Calculated properties

Compound & Symmetry & Method & Remark & Result \\
\hline
O6 Pb2 Ti1 V1 & P4/mmm, tetragonal & SevenNet-l3i5 (machine-learned potential) & - & mean atomic volume 12.4 A^3/atom \\
Co1 Fe3 Ni8 & Pmmm, orthorhombic & MEAM (force field) & without LO-TO splitting & highest optical phonon frequency at Γ 305 cm⁻¹ \\